Simulation summary

At the PBE level, Mg2In5Bi in P4/mmm shows a bulk modulus B0 of 37 GPa. According to r2SCAN, MoRuAs2 in Pmn21 has a G of 70 GPa and an elastic modulus (E) of 185 GPa.